Simulation summary

Q: What does r2SCAN+rVV10 give for the removal of one surface atom as SiBr2(g) on Si(111), H-capped at every top Si atom, with Br in place of 2.6 H per nm² (1.15 nm² slab cell) (remark: not checked against measurements; an upper bound)?
A: The minimum removal energy over the sites sampled, any ligands coming from the surface is 6.71 eV.

Task: estimate the rev-vdW-DF2//r2SCAN+rVV10 result for the removal of one surface atom as TaCl(g) on Cl-adsorbed cubic TaN(100) (θ = 20.8 Cl/nm², initially adsorbate-free surface) (0.77 nm² slab cell) (remark: not checked against measurements; a rebuilt layer, which a real surface needn't reach; an upper bound; r2SCAN+rVV10's magnetism here may be an artefact; the slab may be too thin; the starting surface has a lower form).
Answer: minimum removal energy over the sites sampled, any ligands coming from the surface 7.41 eV

Q: What does RPBE//r2SCAN+rVV10 give for the removal of one surface atom as SiCl4(g) on rearranged form of bare β-Si3N4(0001), after replacing 4.0 N per nm² by 3 Cl each (1.50 nm² cell) (remark: not checked against measurements; a rebuilt layer, which a real surface needn't reach; an upper bound)?
A: The minimum removal energy over the sites sampled, any ligands coming from the surface is 0.97 eV.

Q: What does r2SCAN+rVV10 give for the removal of one surface atom as Ag(g) on initially bare Ag(100), after adsorbing 0.8 Br per nm² (1.33 nm² cell) (remark: not checked against measurements; an upper bound)?
A: The minimum removal energy over the sites sampled, any ligands coming from the surface is 3.58 eV.

Q: What does RPBE//r2SCAN+rVV10 give for the removal of one surface atom as H2O(g) on hydroxylated wurtzite ZnO(0001) with 5.6 bridging OH per nm², plus 7.4 HF per nm² adsorbed on it (1.08 nm² slab cell) (remark: not checked against measurements; a rebuilt layer, which a real surface needn't reach; an upper bound; the polar slab has an unscreened field)?
A: The minimum removal energy over the sites sampled, any ligands coming from the surface is 0.15 eV.

Task: estimate the r2SCAN+rVV10 result for the removal of one surface atom as AlF3(g) on AlN(10-10), with one F on each top Al and one H on each top N, after replacing 1.1 N per nm² by 3 F each (0.93 nm² slab cell) (remark: not checked against measurements; a rebuilt layer, which a real surface needn't reach; an upper bound).
Answer: minimum removal energy over the sites sampled, any ligands coming from the surface 1.89 eV

Task: estimate the rev-vdW-DF2//r2SCAN+rVV10 result for the removal of one surface atom as IrBr3(g) on Br adsorbed on clean Ir(111), coverage 3.9 nm⁻² (0.76 nm² slab cell) (remark: not checked against measurements; an upper bound).
Answer: minimum removal energy over the sites sampled, any ligands coming from the surface 8.20 eV

Q: What does RPBE//r2SCAN+rVV10 give for the removal of one surface atom as AlCl3(g) on HCl-adsorbed a-Al₂O₃ (9.9 HCl/nm², initially bare surface) (1.11 nm² slab cell) (remark: not checked against measurements; a rebuilt layer, which a real surface needn't reach; an upper bound; one patch of a glass that a learned potential made)?
A: The minimum removal energy over the sites sampled, any ligands coming from the surface is 1.00 eV.

Q: What does HSE06//r2SCAN+rVV10 give for the removal of one surface atom as H2O(g) on hydroxylated monoclinic ZrO2(-111), with 4.5 bridging OH per nm², after adsorbing 0.8 HF per nm² (1.33 nm² cell) (remark: not checked against measurements; a rebuilt layer, which a real surface needn't reach; an upper bound)?
A: The minimum removal energy over the sites sampled, any ligands coming from the surface is 0.99 eV.

Task: estimate the RPBE//r2SCAN+rVV10 result for the removal of one surface atom as GaF3(g) on restructured, fluorinated β-Ga₂O₃(010) surface bearing terminal and bridging fluorine, after uptake of 5.8 HF molecules per nm² (1.37 nm² slab cell) (remark: not checked against measurements; a rebuilt layer, which a real surface needn't reach; an upper bound).
Answer: minimum removal energy over the sites sampled, any ligands coming from the surface 1.39 eV

Q: What does rev-vdW-DF2//r2SCAN+rVV10 give for the removal of one surface atom as AlF(g) on initially bare Al(111), after adsorbing 3.6 F per nm² (0.83 nm² cell) (remark: not checked against measurements; a rebuilt layer, which a real surface needn't reach; an upper bound)?
A: The minimum removal energy over the sites sampled, any ligands coming from the surface is 1.90 eV.

Q: What does HSE06//r2SCAN+rVV10 give for the removal of one surface atom as GaCl3(g) on GaN(0001) with a mixed termination of 75% Ga–OH and 25% Ga–H₂O, after Cl replaces 5.7 × 10¹⁴ OH per cm² (1.05 nm² slab cell) (remark: not checked against measurements; a rebuilt layer, which a real surface needn't reach; an upper bound; the polar slab has an unscreened field; the starting surface has a lower form)?
A: The minimum removal energy over the sites sampled, any ligands coming from the surface is 3.88 eV.

Task: estimate the HSE06//r2SCAN+rVV10 result for the removal of one surface atom as HfBr4(g) on initially bare monoclinic HfO₂ (1̄11) surface at a HBr coverage of 10.7 nm⁻² (1.31 nm² slab cell) (remark: not checked against measurements; a rebuilt layer, which a real surface needn't reach; an upper bound).
Answer: minimum removal energy over the sites sampled, any ligands coming from the surface 1.51 eV

Task: estimate the rev-vdW-DF2//r2SCAN+rVV10 result for the removal of one surface atom as CH(g) on H adsorbed on clean diamond C(100)-2×1 with unbuckled dimers, 4.0 atoms/nm² (1.01 nm² slab cell) (remark: not checked against measurements; an upper bound; its electronic state is in doubt; r2SCAN+rVV10's magnetism here may be an artefact).
Answer: minimum removal energy over the sites sampled, any ligands coming from the surface 10.57 eV

Q: What does RPBE//r2SCAN+rVV10 give for the removal of one surface atom as RuF5(g) on clean RuAl(110) surface after uptake of 16.0 F atoms/nm² (1.00 nm² slab cell) (remark: not checked against measurements; a rebuilt layer, which a real surface needn't reach; an upper bound; r2SCAN+rVV10's magnetism here may be an artefact)?
A: The minimum removal energy over the sites sampled, any ligands coming from the surface is 10.09 eV.

Task: estimate the rev-vdW-DF2//r2SCAN+rVV10 result for the removal of one surface atom as GeCl2(g) on initially bare Ge(100), with buckled dimers (p(2×2)), after adsorbing 3.1 HCl per nm² (1.28 nm² cell) (remark: not checked against measurements; an upper bound; its electronic state is in doubt).
Answer: minimum removal energy over the sites sampled, any ligands coming from the surface 3.63 eV